DFT results

With DFT-r2SCAN, we obtain for La2Ir3CuGa4 (space group P-4m2) (+2% biaxial strain in the (110) plane) a strain perpendicular to the (110) plane of -3.153 %.
With DFT-r2SCAN, we obtain for D022 TaPd$_3$ (space group I4/mmm) (+0.5% biaxial strain in the (110) plane) a strain perpendicular to the (110) plane of -0.383 %.
Calculations on Sr$_2$Zn$_4$Ga$_3$Sn (space group P$\bar{4}$m2) (-1.2% biaxial strain in the (110) plane) with DFT-r2SCAN yield a strain perpendicular to the (110) plane of 1.049 %.
With DFT-PBEsol, we obtain for ErTiSi (space group P4/nmm) (+2.4% biaxial strain in the (110) plane) a strain perpendicular to the (110) plane of -1.113 %.
Calculations on CaTiIrAl (space group P4/nmm) (-1% biaxial strain in the (110) plane) with DFT-r2SCAN yield a strain perpendicular to the (110) plane of 0.804 %.
With DFT-PBEsol, we obtain for Os$_4$FeGa$_5$ (space group P4/mmm) (+0.8% biaxial strain in the (110) plane) a strain perpendicular to the (110) plane of -0.614 %.
With DFT-r2SCAN, we obtain for HfZr2Ag (space group P4/mmm) (-1% biaxial strain in the (110) plane) a strain perpendicular to the (110) plane of 1.145 %.
Calculations on Ti2VPtN (space group P4/mmm) (-1.5% biaxial strain in the (110) plane) with DFT-r2SCAN yield a strain perpendicular to the (110) plane of 1.135 %.
Calculations on CoNiIn12 (space group I4/mmm) (+0.75% biaxial strain in the (110) plane) with DFT-r2SCAN yield a strain perpendicular to the (110) plane of -0.601 %.
With DFT-r2SCAN, we obtain for ZrAl3-type Pd$_3$In (space group I4/mmm) (-0.5% biaxial strain in the (110) plane) a strain perpendicular to the (110) plane of 0.584 %.
With DFT-r2SCAN, we obtain for Ba2HfTaO6 (space group P4/mmm) (+2% biaxial strain in the (110) plane) a strain perpendicular to the (110) plane of -1.121 %.
With DFT-r2SCAN, we obtain for RhIn3 (space group P42/mnm) (+1.5% biaxial strain in the (110) plane) a strain perpendicular to the (110) plane of -1.020 %.
Calculations on WRuCu (space group I4mm) (-1% biaxial strain in the (110) plane) with DFT-r2SCAN yield a strain perpendicular to the (110) plane of 0.640 %.
Calculations on Fe$_2$CoNi (space group P4/mmm) (-1.5% biaxial strain in the (110) plane) with DFT-PBEsol yield a strain perpendicular to the (110) plane of 1.098 %.
Calculations on MgAg$_2$SnSe$_4$ (space group I$\bar{4}$2m) (-0.75% biaxial strain in the (110) plane) with DFT-HSE06 yield a strain perpendicular to the (110) plane of 0.715 %.
With DFT-r2SCAN, we obtain for HfZr$_2$Mg$_3$ (space group I4/mmm) (-2% biaxial strain in the (110) plane) a strain perpendicular to the (110) plane of 3.222 %.
Calculations on Sr$_2$Zn$_3$Al$_5$ (space group P$\bar{4}$m2) (+3% biaxial strain in the (110) plane) with DFT-r2SCAN yield a strain perpendicular to the (110) plane of -1.891 %.
Calculations on MgPd$_4$Ag$_4$ (space group I4/mmm) (+3% biaxial strain in the (110) plane) with DFT-r2SCAN yield a strain perpendicular to the (110) plane of -4.416 %.
With DFT-r2SCAN, we obtain for Sr$_2$Ca$_2$AsBiO (space group I4mm) (+3% biaxial strain in the (110) plane) a strain perpendicular to the (110) plane of -1.010 %.
With DFT-r2SCAN, we obtain for Pb$_2$FeTaO$_6$ (space group P4/mmm) (-2.4% biaxial strain in the (110) plane) (remark: not the ground state) a strain perpendicular to the (110) plane of 1.968 %.
With DFT-r2SCAN, we obtain for WGe$_2$ (space group I4/mmm) (-1.2% biaxial strain in the (110) plane) a strain perpendicular to the (110) plane of 0.412 %.
Calculations on AgInGa$_5$ (space group P4/mmm) (+2.4% biaxial strain in the (110) plane) with DFT-r2SCAN yield a strain perpendicular to the (110) plane of -3.761 %.
Calculations on Sc$_5$In$_4$Ge (space group P4/mmm) (-1.5% biaxial strain in the (110) plane) with DFT-r2SCAN yield a strain perpendicular to the (110) plane of 1.147 %.
Calculations on Ti2NiZn5 (space group I4/mmm) (-0.5% biaxial strain in the (110) plane) with DFT-r2SCAN yield a strain perpendicular to the (110) plane of 0.666 %.
Calculations on Ta$_5$Cr$_4$ (space group I4/mmm) (-2% biaxial strain in the (110) plane) with DFT-r2SCAN yield a strain perpendicular to the (110) plane of 2.280 %.
Calculations on Rb$_2$MoOCl$_5$ (space group I4mm) (-1% biaxial strain in the (110) plane) with DFT-r2SCAN yield a strain perpendicular to the (110) plane of 0.933 %.
With DFT-HSE06, we obtain for WO3 (space group P-421m) (+1% biaxial strain in the (110) plane) a strain perpendicular to the (110) plane of -0.869 %.
With DFT-HSE06, we obtain for tetragonal AgInSe$_2$ (+1% biaxial strain in the (110) plane) a strain perpendicular to the (110) plane of -0.944 %.
Calculations on Mg$_5$Zr$_4$ (space group I4/mmm) (+1% biaxial strain in the (110) plane) with DFT-r2SCAN yield a strain perpendicular to the (110) plane of -1.037 %.
Calculations on TaNb$_2$Si$_2$ (space group P4/mbm) (+0.8% biaxial strain in the (110) plane) with DFT-r2SCAN yield a strain perpendicular to the (110) plane of -0.528 %.
With DFT-HSE06, we obtain for chalcopyrite CuGaSe$_2$ (-0.8% biaxial strain in the (110) plane) a strain perpendicular to the (110) plane of 0.711 %.
Calculations on TbTe (space group Fm$\bar{3}$m) (+1% biaxial strain in the (110) plane) with DFT-PBEsol (remark: doubtful: the cells may be in different spin or electronic states, so their differences needn't come from the stated change) yield a strain perpendicular to the (110) plane of -1.042 %.